Simulation summary

1. InGa3P2Sb2 (space group Cmm2), -3% uniaxial strain along [100]: N12 energy relative to the unstrained cell 7.175 meV/atom, uniaxial stress, positive in tension -3.011 GPa
2. Hf3Zr3PtCu (space group R3): HSE06 hybrid DFT lowest optical phonon at the zone centre (negative if imaginary) 74.39 cm⁻¹
3. Ta6Pd7 (space group R-3m), on the lattice of Ta6Ni7: HSE06 hybrid DFT computed band gap 0.00 eV
4. Hf5Pd2 (space group I4/mmm): PET-OMat-S (machine-learned potential) bulk modulus 108 GPa
5. hexagonal InSeBr (space group P6₃mc): PET-OMAD-S+D3(BJ) (machine-learned potential) volume 26.2 Å³/atom
6. monoclinic C₈H₄P₂ (space group P2₁/c): HSE06+BSE binding energy of the lowest direct exciton 0.807 eV, energy of the lowest bright exciton 2.130 eV
7. tetragonal La₂S₂Te (space group I4/mmm): r2SCAN meta-GGA density 5.090 g/cm³, mean distance to the nearest neighbour 2.995 Å, lattice constant a 4.619 Å, lattice constant c 14.36 Å, mean distance from the La site to its 4 nearest neighbours 2.782 Å
8. tetragonal Al₂CuCo (space group I4/mmm): r2SCAN meta-GGA formation energy -0.37 eV/atom
9. B2 SrS: rSCAN hole mass (harmonic mean over directions) 0.449 m_e
10. orthorhombic SnAu₂SrBa (space group Imm2), Imm2 order with 47% unlike pairs: rev-vdW-DF2 (remark: doubtful: it includes the strain energy of another functional's geometry) formation energy -0.77 eV/atom
11. tetragonal Co₂RhTa (space group P4/mmm), -2% biaxial strain in the (100) plane: PET-OMat-S (machine-learned potential) energy relative to the unstrained cell 12.16 meV/atom, mean in-plane stress, positive in tension -7.724 GPa
12. rhombohedral Ga₃Zn₃Ag₂ (space group R32): DFT (PBEsol) (remark: without LO-TO splitting) highest zone-center phonon frequency 257 cm-1
13. IrCu2Te6 (space group P-31m): SevenNet-0 (machine-learned potential) formation energy -0.15 eV/atom
14. Nb2Cr3Fe (space group R-3m): MACE-MPA-0 (machine-learned potential) volume 13.9 Å³/atom
15. triclinic CuAs₂O₆ (space group P1̄), -2.4% uniaxial strain along [010]: HSE06+D3 computed band gap 3.92 eV
16. CB4Cl6O (space group R3m): rev-vdW-DF2 (remark: doubtful: the result may have an error that comes from the set-up or the analysis) mean electron effective mass 2.35 m_e